DFT results

[HISS] W2N3 (ditungsten trinitride) (P63/mmc): D(E) averaged from about 0.4 eV below to about 0.4 eV above EF = 0.255 states/eV per atom
[SG4] Al2AgTi (P4mm), neutral missing Al atom (next to 8 Al and 4 Ti), 32 atoms per supercell: D(E) averaged from about 0.4 eV below to about 0.4 eV above EF = 0.620 states/eV per atom
[HSE06] LaRh6Ge3As (P-6m2), Zn substituting for Ge, 1 in 9: D(E) averaged from about 0.4 eV below to about 0.4 eV above EF = 0.281 states/eV per atom
[HSE06] InAgSr6 (C2/m), neutral In self-interstitial, 32 atoms per supercell: D(E) averaged from about 0.4 eV below to about 0.4 eV above EF = 0.756 states/eV per atom
[optB88-vdW] WIrO5 (Pm), substitutional N on the O site (next to 1 Ir and 1 W), substituted fraction x = 1/20: D(E) averaged from about 0.4 eV below to about 0.4 eV above EF = 0.255 states/eV per atom
[PBEsol] Al9Ni2Ba (P6/mmm), substitutional Sn on the Al site (2-fold site), substituted fraction x = 1/18: D(E) averaged from about 0.4 eV below to about 0.4 eV above EF = 0.386 states/eV per atom
[HSE06] Al2Cu2NiIrTi2 (P-4m2), neutral Al-on-Ir antisite, 32 atoms per supercell: D(E) averaged from about 0.4 eV below to about 0.4 eV above EF = 0.301 states/eV per atom
[r2SCAN+SOC] InZn2AgSr (C2): D(E) averaged from about 0.4 eV below to about 0.4 eV above EF = 0.473 states/eV per atom
[N12] NiSi (nickel monosilicide) (Pmmn), substitutional Ga on the Ni site, substituted fraction x = 1/16: D(E) averaged from about 0.4 eV below to about 0.4 eV above EF = 0.365 states/eV per atom
[r2SCAN+SOC] Al8LaCa3 (R3m): D(E) averaged from about 0.4 eV below to about 0.4 eV above EF = 0.485 states/eV per atom
[PBEsol] Ta2MoAlN2 (P4/nmm), Fe substituting for Al, 1 in 8: D(E) averaged from about 0.4 eV below to about 0.4 eV above EF = 0.313 states/eV per atom
[r2SCAN+SOC] Ga2Pt2ScCa (P-3m1), neutral Pt-on-Ga antisite, 36 atoms per supercell: D(E) averaged from about 0.4 eV below to about 0.4 eV above EF = 0.522 states/eV per atom
[PBEsol] Ir3TiCa2 (P63/mmc), neutral Ca-on-Ir antisite, 36 atoms per supercell: D(E) averaged from about 0.4 eV below to about 0.4 eV above EF = 0.644 states/eV per atom
[HSE12s] Pt2WTiSi4 (P4/mmm), neutral missing Pt atom (next to 2 Pt, 8 Si and 4 W), 32 atoms per supercell: D(E) averaged from about 0.4 eV below to about 0.4 eV above EF = 0.413 states/eV per atom
[HSE06] AuNi2La2 (Cmmm), substitutional Ba on the La site, doped with 25% barium: D(E) averaged from about 0.4 eV below to about 0.4 eV above EF = 0.535 states/eV per atom
[AM05] In4Ag6Sr (P3): D(E) averaged from about 0.4 eV below to about 0.4 eV above EF = 0.386 states/eV per atom